When Rh on Zr's site in monoclinic ZrO2 [P21/c] (charge +2, spin 3/2, about C1 symmetry, nucleus: O with 3 Zr at 2.18 to 2.25 Å and 1 O at 2.49 Å, 2.87 Å from the atom with the most spin) is calculated with HSE06 (remark: a lower, rearranged state exists), the net p spin on the atom (in its PAW sphere) is 0.658 electrons.

We ran DD-PBE0 on HSE06 geometries on the point defect Ag_Al in alpha-Al2O3 [R-3c, #167] (charge 0, spin 1, about C3 symmetry, nucleus: Al with 6 O at 1.82 to 1.99 Å, 3.25 Å from the atom with the most spin, mean of 3 alike) (remark: the sign means little, as η is near 1) and found that its quadrupole coupling eQVzz/h of ²⁷Al is -3.01 MHz.

When an O atom (bonded to 2 Ga and 1 Zn at 1.83 to 1.96 Å) in amorphous Ga-Zn oxide (Ga:Zn = 5:1) (defect-free, quenched sample 5) is calculated with HSE06 on r²SCAN geometries (remark: such values missed their lab check; a learned potential made the glass), the quadrupole coupling C_Q of ¹⁷O is 5.95 MHz.

When the Ti_Hf–S_O center in monoclinic HfO2 [P21/c, #14] (charge +1, spin 1/2, on the O site with 3 Hf at a mean 2.08 Å, about C1 symmetry, nucleus: O with 3 Hf at 2.12 to 2.24 Å and 1 Ti at 2.45 Å, 2.72 Å from the atom with the most spin) is calculated with DD-PBE0 on HSE06 geometries (remark: this charge is never the stable one), the isotropic ¹⁷O hyperfine coupling a is -6.48 MHz, the axial ¹⁷O hyperfine coupling b (A∥ = a + 2b) is -4.37 MHz, the quadrupole coupling eQVzz/h of ¹⁷O is 0.46 MHz and the net spin on the atom (in its Voronoi cell) is 0.027 electrons.

We ran r2SCAN on In migration by the vacancy mechanism in MoP [P-6m2] (on Mo's site, paired with a vacancy of Mo) (remark: not checked against measurements; a structure wasn't relaxed in its final electronic state) and found that its solute-vacancy binding energy (positive if they attract) is 0.39 eV.

We ran HSE06 on r²SCAN geometries on an O atom (bonded to 1 In, 1 Ga and 2 Zn; 2.64 Å from the defect) at an O vacancy holding two H (charge 0; as two H on metals; the missing O was bonded to 3 In and 1 Zn; nearest metals Zn at 2.3 Å, In at 2.3 Å, In at 2.4 Å, In at 2.5 Å and In at 3.0 Å) in a-In–Ga–Zn–O with cation ratio In:Ga:Zn = 1:3:6 (remark: such values missed their lab check; a learned potential made the glass) and found that its quadrupole coupling C_Q of ¹⁷O is -1.34 MHz.

We ran HSE06 on r²SCAN geometries on an In atom (bonded to 5 O; 3.36 Å from the defect) at an O vacancy with one H 2.5 Å away (charge -1; as H on metal; the missing O was bonded to 3 In and 1 Zn; the metals nearest to the vacant site are In at 1.6 Å, In at 1.8 Å, Zn at 2.7 Å, In at 2.7 Å and In at 3.3 Å) in a-In–Ga–Zn–O with cation ratio In:Ga:Zn = 5:1:3 (remark: such values missed their lab check, which had only other elements; a learned potential made the glass; metals trap two of the electrons, and in HSE06 such forms are almost never as stable as charge +1) and found that its quadrupole coupling C_Q of ¹¹⁵In is -196 MHz.

We ran HSE06 on r²SCAN geometries on an In atom (neighbours O at 2.06, 2.15 and 2.21 Å; nearest metal In at 3.29 Å; 2.86 Å from the defect) with the most spin in its sphere at an O vacancy holding one H (charge 0; as H on metal; the missing O was bonded to 2 In and 1 Ga; nearest metals Ga at 1.9 Å, In at 2.3 Å, In at 2.4 Å, In at 2.9 Å and Ga at 3.2 Å) in amorphous InGaZnO4 with a low mass density of 5.24 g cm⁻³ (remark: not checked against measurements; a learned potential made the glass; this method's Ga and In couplings were 30 to 70% too small in two measured radicals; the isotropic part lacks core polarization; this form is never the stable one in HSE06) and found that its isotropic ¹¹⁵In hyperfine coupling is 7090 MHz, its principal ¹¹⁵In hyperfine value (smallest in size) is 7029 MHz, its principal ¹¹⁵In hyperfine value (middle in size) is 7041 MHz and its principal ¹¹⁵In hyperfine value (largest in size) is 7199 MHz.

We ran HSE06 on C replacing O, with added H, close to the interface of the a-SiO2/a-InGaZnO4 heterostructure, model no. 2 (6.6 Å into the amorphous InGaZnO4 from interface 1) (remark: one site in one model; the passivant doesn't stay bonded at the defect) and found that its net spin moment (charge state 0) is 1 μB and its largest Hirshfeld spin of one atom, on C (charge state 0) is 0.62 μB.

When the ligand transfer F* + HBr → Br* + HF, which hands Br to a top Al atom (originally bonded to 4 F and 2 O) on AlOF in the amorphous phase (1.39 nm² cell) is calculated with transition-state theory on rev-vdW-DF2//r²SCAN+rVV10 (remark: r2SCAN+rVV10 missed its lab check on barriers; a higher saddle may lie on the way; one site of one small amorphous model; the barrier may be largely the molecule's release from another site; the products lie above the transition state; the starting site has a lower form), the log10 of the rate of crossing the barrier in s⁻¹ (from the gas at 1 Torr, per free site, 150 °C) is -2.2, the log10 of the rate of crossing the barrier in s⁻¹ (from the gas at 1 Torr, per free site, 250 °C) is -1.4, the log10 of the rate of crossing the barrier in s⁻¹ (from the gas at 1 Torr, per free site, 350 °C) is -0.9, the log10 of the rate constant of crossing the barrier in s⁻¹ (from the adsorbed state, 150 °C) is 3.4, the log10 of the rate constant of crossing the barrier in s⁻¹ (from the adsorbed state, 250 °C) is 5.1 and the log10 of the rate constant of crossing the barrier in s⁻¹ (from the adsorbed state, 350 °C) is 6.3.

We ran HISS on a Ge dangling bond (backed by three Ge) with N in place of the Ge near the interface of GeO2 on Ge(001) (1.5 Å into the Ge from interface 2) (remark: one site in one model; shallow levels aren't counted) and found that its stable charge across the gap of Ge is 0.00 e.

We ran HSE06 on r²SCAN geometries on an O atom (bonded to 1 Ga and 3 Zn; 3.96 Å from the defect) at interstitial H (charge -1; as a hydroxyl; nearest metals Zn at 2.3 Å, Ga at 2.4 Å, Ga at 2.5 Å, Ga at 2.7 Å and Ga at 2.8 Å) in amorphous oxide of Ga and Zn in the atomic ratio 2:1 (remark: such values missed their lab check; a learned potential made the glass; metals trap two of the electrons; includes a lasting rearrangement of the glass) and found that its quadrupole coupling C_Q of ¹⁷O is -2.82 MHz.

When solid Ti(C15H39N4Si3)(NHtBu) (C15H39N4Si3 has SMILES C[Si](C)(C)[N-]CCN(CC[N-][Si](C)(C)C)CC[N-][Si](C)(C)C) (molecular crystal, space group Cc, 2 formula units per primitive cell, hypothetical packing copied from the Zr analogue, an ordered model of a disordered crystal) is calculated with PBE0-D4//rev-vdW-DF2 (remark: the same calculation in rev-vdW-DF2 missed its lab check on differences between like compounds; melting and decomposition are ignored; this method overstates metal-organics' vapor pressures, on average over tenfold), the log10 of the vapor pressure in Pa (25 °C) is -2.4, the log10 of the vapor pressure in Pa (150 °C) is 3.4, the log10 of the vapor pressure in Pa (200 °C) is 4.9, the log10 of the vapor pressure in Pa (250 °C) is 6.0 and the sublimation temperature at a vapor pressure of 1 Torr is 386 K.

When interstitial I diffusion in RuSi [Pm-3m, #221] (at rest I takes a site of Si and pushes that atom out, at the highest saddle for diffusion in three dimensions, I next to 6 Si and 6 Ru, host Si displaced off the lattice sites) is calculated with r2SCAN, the shortest I-Si distance is 2.44 Å, the shortest I-Ru distance is 2.44 Å and the distance of I from the nearest ideal Si site (a vacated one) is 0.48 Å.

We ran HSE06 on the point defect Bi_Y in cubic Y2O3 (charge -1, spin 1/2, on the Y site with 6 O at a mean 2.28 Å, about C3 symmetry, nucleus: Bi with 6 O at 2.37 to 2.61 Å, part of the defect and with the most spin) (remark: this charge is never the stable one; the isotropic part lacks core polarization) and found that its isotropic ²⁰⁹Bi hyperfine coupling a is -1599 MHz and its axial ²⁰⁹Bi hyperfine coupling b (A∥ = a + 2b) is 615 MHz.

We ran LAK on r²SCAN geometries on a Ga atom (bonded to 4 O; to 5 O without the defect; 3.24 Å from the defect) at an O vacancy holding one H (charge -1; as H on metal; the missing O was bonded to 2 In and 2 Ga; nearest metals In at 1.9 Å, Ga at 2.1 Å, In at 2.2 Å, Ga at 2.3 Å and Ga at 3.4 Å) in amorphous In-Ga oxide (In:Ga = 2:1) (remark: such values missed their lab check; a learned potential made the glass; it may ionize in a larger cell; metals trap two of the electrons, and in HSE06 such forms are almost never as stable as charge +1; includes a lasting rearrangement of the glass) and found that its quadrupole coupling C_Q of ⁷¹Ga is -11.9 MHz.

We ran r²SCAN+rVV10//rev-vdW-DF2 on SiH2I2(ads) → SiHI2(ads) + H(ads) on Si-terminated PtSi(011), axes b < a < c, at an Pt precoverage of 17.7 nm⁻² (1.58 nm² cell) (remark: not checked against measurements; an adsorbed state may be short-lived; it may split as it lands; a pose with a barely broken bond is lower) and found that its reaction energy (each species adsorbed separately) is -1.31 eV.

When subsurface interstitial O under the TiN(100) surface (the most weakly bound atom of an adsorbed layer of 5.6 O atoms/nm² (4 per cell), with the others left on the surface, most stable site 2.15 to 4.3 Å deep) is calculated with BEEF-vdW on rescaled rev-vdW-DF2 geometries (remark: the same calculation in rev-vdW-DF2 missed its lab check on pure metals; metastable, as a structure with a displaced host atom lies over 1 eV lower; reference state: metastable, as a structure with a displaced host atom lies lower), the energy relative to O on the surface is 3.53 eV.

We ran r2SCAN on C on Si's site with added H near the interface of pseudomorphic Si0.75Ge0.25 on Si(001) (3.4 Å into the Si0.75Ge0.25 from interface 1) (remark: one site in one model; not checked against measurements) and found that its binding energy (positive if bound) relative to a free H atom (charge 0 before and after) is 1.81 eV, its binding energy (positive if bound) relative to a free H atom (Fermi level at the VBM of Si0.75Ge0.25) is 1.81 eV, its binding energy (positive if bound) relative to a free H atom (Fermi level at mid-gap of Si0.75Ge0.25) is 1.81 eV and its binding energy (positive if bound) relative to a free H atom (Fermi level at the CBM of Si0.75Ge0.25) is 1.86 eV.

We ran r2SCAN on an In atom (neighbours O at 2.07, 2.12, 2.15 and 2.20 Å; nearest metal Ga at 2.94 Å; 1.98 Å from the defect) with the most spin in its sphere at an O vacancy with one H 2.8 Å away (charge 0; as H on metal; the missing O was bonded to 1 In, 1 Ga and 2 Zn; the metals nearest to the vacant site are Ga at 2.0 Å, In at 2.0 Å, Zn at 2.2 Å, Zn at 2.5 Å and In at 3.6 Å) in a-In–Ga–Zn–O with cation ratio In:Ga:Zn = 3:2:1 (remark: a learned potential made the glass; it may ionize in a larger cell; this form is never the stable one in HSE06) and found that its net s spin on the atom (in its PAW sphere) is 0.065 electrons, its net p spin on the atom (in its PAW sphere) is 0.042 electrons and its net d spin on the atom (in its PAW sphere) is 0.008 electrons.

When a pair of substitutional copper (replacing ruthenium) and interstitial hydrogen atoms in Ru [P63/mmc, #194] (96-site supercell) is calculated with PBEsol on rescaled r²SCAN geometries (remark: not checked against measurements; only an order of magnitude, with no vibrational entropy), the log10 of the equilibrium pairing constant (the pairs' concentration over the product of the lone atoms', all per host atom, in dilute solution at 100 °C) is 1.8 and the log10 of the equilibrium pairing constant (the pairs' concentration over the product of the lone atoms', all per host atom, in dilute solution at 400 °C) is 1.5.

When the reaction Al(CH3)3* → Al(CH3)2* + CH3* on Mo(321) precovered with 7.2 CH3 per nm² (1.11 nm² cell) is calculated with harmonic transition-state theory on r²SCAN+rVV10//rev-vdW-DF2 (remark: the same calculation in rev-vdW-DF2 missed its lab check on clean surfaces' barriers; the saddle has no imaginary mode on a rigid slab; the layer rearranges into a higher form than its reference, and a lower one may exist; the search may have missed a lower arrangement of the layer; may be too fast, as any rise to the separated fragments isn't counted), the log10 of the reaction probability per collision from the gas (300 °C, if the layer doesn't block it) is -8.0.

We ran r2SCAN on Nb on W's site next to P on Se's site in 2H-WSe2 [P63/mmc] (2H polytype, at the measured lattice, charge 0, atom: Se with 2 W at 2.53 Å, 1 Nb at 2.59 Å and 1 P at 3.21 Å, 2.6 Å from the defect) and found that its Bader charge of Se (ground state) is -0.60 e.

When the reaction In-O + NH3 → In-NH2 + H-O of one molecule with one In-O bond in glassy In2O3 (at one 2.15 Å bond picked for a low product, with the attacked In bonded to 6 O, and the leaving O to 4 In at angles of 95°, 103° and 124° to the bond) is calculated with PBE0-D3(BJ) on r²SCAN+rVV10 geometries (remark: a learned potential made the glass), the calculated gap of the cell at Γ (before the molecule comes) is 2.91 eV, the calculated gap of the cell at Γ (with the molecule beside it, before it reacts) is 2.72 eV and the calculated gap of the cell at Γ (in the product) is 2.96 eV.